{"compound": "Ge(100)-(2×1) with H-Ge-Ge-H surface dimers", "system": "reaction Ge-H* + Ti(OiPr)4 → Ge-OiPr* + TiH(OiPr)3 (ligand's swap with surface hydrogen), A = 1.28 nm² per surface cell", "method": "rev-vdW-DF2//r2SCAN+rVV10", "remark": "not checked against measurements; crowded by its periodic images", "surface reaction barrier from the adsorbed reactant, E_act [eV]": 1.25, "relative energy of the transition state (zero = separated reactants) [eV]": 0.53, "reverse reaction barrier relative to the adsorbed product state [eV]": 0.07}
{"compound": "α-cristobalite SiO2(101) slab terminated by 4.9 single Si–OH groups per nm² of surface", "system": "etch step (*O)2(*S)SiF + HF(g) + NH3(g) → (*O)2SiF2 + *SH + NH3(g) (HF breaking the Si-S back bond, with NH3 as the proton's relay; S in place of one of the site's O neighbours), simulation cell of 1.63 nm²", "method": "rev-vdW-DF2//r2SCAN+rVV10", "remark": "r2SCAN+rVV10 missed its lab check on barriers; a proton is already shared or passed in the adsorbed state", "E(TS) − E(adsorbed reactants) [eV]": 1.24, "maximum energy increase from any state to any later state along the reaction path, counting desorption [eV]": 1.74}